{"compound": "CoSi", "space_group": "P213", "system": "free-standing 0.78 nm diameter [100] nanowire, 20 atoms per repeat, as Co10Si10, 300 K, current along the wire", "method": "PBEsol on rescaled r²SCAN geometries", "remark": "not checked against measurements; functionals differ widely on its moments; very sensitive to the Fermi level", "conductance in the ballistic limit [G₀]": 1.41, "G_ballistic/A [×10¹⁵ S/m²]": 0.227, "per-area ballistic conductance ratio (G/A)/(G/A)_bulk": 3.00, "conductivity relative to bulk at the same constant relaxation time": 1.98, "relative contribution of the higher-conductance spin channel to the ballistic conductance [%]": 50}
{"compound": "Ta2N", "space_group": "P-3m1", "system": "free-standing 0.62 nm diameter [10-10] nanowire, 12 atoms per repeat, as Ta8N4, 300 K, current along the wire", "method": "PBEsol + non-self-consistent spin-orbit coupling on rescaled r²SCAN geometries", "remark": "not checked against measurements; run without spin, though it may be magnetic", "conductance in the ballistic limit [G₀]": 3.24, "G_ballistic/A [×10¹⁵ S/m²]": 0.841, "per-area ballistic conductance ratio (G/A)/(G/A)_bulk": 1.28, "conductivity relative to bulk at the same constant relaxation time": 0.505}
{"compound": "Ti", "space_group": "P63/mmc", "system": "free-standing 0.58 nm diameter [0001] nanowire, 7 atoms per repeat, 300 K, current along the wire", "method": "r2SCAN", "remark": "not checked against measurements; partly reconstructed from the ideal cut; a lower magnetic state may have been missed; magnetic here, unlike the bulk, perhaps spuriously", "ballistic conductance at -0.2 eV relative to the Fermi level [G₀]": 0.975, "ballistic conductance at -0.1 eV relative to the Fermi level [G₀]": 0.562, "ballistic conductance at +0.1 eV relative to the Fermi level [G₀]": 0.757, "ballistic conductance at +0.2 eV relative to the Fermi level [G₀]": 1.68}
{"compound": "TaN", "space_group": "Fm-3m", "system": "free-standing 0.42 nm diameter [110] nanowire, 4 atoms per repeat, as Ta2N2, 300 K, current along the wire", "method": "PBEsol on rescaled r²SCAN geometries", "remark": "not checked against measurements; another spin state competes", "ballistic conductance at -0.2 eV relative to the Fermi level [G₀]": 2.84, "ballistic conductance at -0.1 eV relative to the Fermi level [G₀]": 1.85, "ballistic conductance at +0.1 eV relative to the Fermi level [G₀]": 2.96, "ballistic conductance at +0.2 eV relative to the Fermi level [G₀]": 3.87}
{"compound": "HfN", "space_group": "Fm-3m", "system": "free-standing 0.44 nm diameter [100] nanowire, 6 atoms per repeat, as Hf3N3, 300 K, current along the wire", "method": "PBEsol + non-self-consistent spin-orbit coupling on rescaled r²SCAN geometries", "remark": "not checked against measurements; run without spin, though it may be magnetic", "conductance in the ballistic limit [G₀]": 1.37, "G_ballistic/A [×10¹⁵ S/m²]": 0.704, "per-area ballistic conductance ratio (G/A)/(G/A)_bulk": 0.671, "conductivity relative to bulk at the same constant relaxation time": 0.335}
{"compound": "Pt2Si", "space_group": "I4/mmm", "system": "free-standing 0.77 nm diameter [100] nanowire, 12 atoms per repeat, as Pt8Si4, 300 K, current along the wire", "method": "r2SCAN", "remark": "not checked against measurements", "conductance in the ballistic limit [G₀]": 2.03, "G_ballistic/A [×10¹⁵ S/m²]": 0.334, "per-area ballistic conductance ratio (G/A)/(G/A)_bulk": 0.673, "conductivity relative to bulk at the same constant relaxation time": 0.112}
{"compound": "ZrN", "space_group": "Fm-3m", "system": "free-standing 1.07 nm diameter [110] nanowire, 24 atoms per repeat, as Zr12N12, 300 K, current along the wire", "method": "r2SCAN", "remark": "not checked against measurements; magnetic here, unlike the bulk, perhaps spuriously", "conductance in the ballistic limit [G₀]": 4.97, "G_ballistic/A [×10¹⁵ S/m²]": 0.432, "per-area ballistic conductance ratio (G/A)/(G/A)_bulk": 0.383, "conductivity relative to bulk at the same constant relaxation time": 0.195, "majority-spin fraction of the ballistic conductance [%]": 47}
{"compound": "Al3Ru2", "space_group": "I4/mmm", "system": "free-standing 0.92 nm diameter [100] nanowire, 15 atoms per repeat, as Al9Ru6, 300 K, current along the wire", "method": "RPBE on rescaled r²SCAN geometries", "remark": "not checked against measurements", "ballistic conductance at -0.2 eV relative to the Fermi level [G₀]": 7.70, "ballistic conductance at -0.1 eV relative to the Fermi level [G₀]": 6.42, "ballistic conductance at +0.1 eV relative to the Fermi level [G₀]": 6.86, "ballistic conductance at +0.2 eV relative to the Fermi level [G₀]": 6.10}
{"compound": "TaC", "space_group": "Fm-3m", "system": "free-standing 0.44 nm diameter [100] nanowire, 6 atoms per repeat, as Ta3C3, 300 K, current along the wire", "method": "r2SCAN", "remark": "not checked against measurements; very sensitive to the Fermi level; another spin state competes", "conductance in the ballistic limit [G₀]": 1.16, "G_ballistic/A [×10¹⁵ S/m²]": 0.601, "per-area ballistic conductance ratio (G/A)/(G/A)_bulk": 0.639, "conductivity relative to bulk at the same constant relaxation time": 0.544}
{"compound": "Pd2Al3", "space_group": "P-3m1", "system": "free-standing 0.44 nm diameter [10-10] nanowire, 7 atoms per repeat, as Al4Pd3, 300 K, current along the wire", "method": "PBEsol + non-self-consistent spin-orbit coupling on rescaled r²SCAN geometries", "remark": "not checked against measurements; partly reconstructed from the ideal cut; very sensitive to the Fermi level; run without spin, though it may be magnetic", "conductance in the ballistic limit [G₀]": 1.10, "G_ballistic/A [×10¹⁵ S/m²]": 0.561, "per-area ballistic conductance ratio (G/A)/(G/A)_bulk": 0.990, "conductivity relative to bulk at the same constant relaxation time": 0.632}
{"compound": "ScAl2", "space_group": "Fd-3m", "system": "free-standing 0.46 nm diameter [110] nanowire, 5 atoms per repeat, as Al3Sc2, 300 K, current along the wire", "method": "RPBE on rescaled r²SCAN geometries", "remark": "not checked against measurements", "conductance in the ballistic limit [G₀]": 0.933, "G_ballistic/A [×10¹⁵ S/m²]": 0.420, "per-area ballistic conductance ratio (G/A)/(G/A)_bulk": 0.787, "conductivity relative to bulk at the same constant relaxation time": 0.452, "majority-spin fraction of the ballistic conductance [%]": 16}